Computed values

When FeScSi in Pnma is calculated with DFT-r2SCAN, the formation energy is -0.6 eV/atom.
When AlAu2Sc in Fm-3m is calculated with DFT-r2SCAN, the formation energy is -0.7 eV/atom.
We ran DFT-r2SCAN on B12Ta3V2 in P6/mmm and found that its formation energy is -0.6 eV/atom.
We ran DFT-r2SCAN on CNi32Ta8Zn8 in R3m (ISPIN = 1) and found that its formation energy is -0.2 eV/atom.
We ran rev-vdW-DF2 on F2Ga5O8Tl in C2/m and found that its formation energy is -1.8 eV/atom.
When Zn3BeS4 in R3m is calculated with DFT-HSE06, the formation energy is -1.0 eV/atom.
We ran DFT-r2SCAN on Sc4Al2O9 in P-3c1 and found that its formation energy is -3.6 eV/atom.
When Al4Ir2Mn in I4/mmm (ISPIN = 1) is calculated with DFT-r2SCAN, the formation energy is -0.6 eV/atom.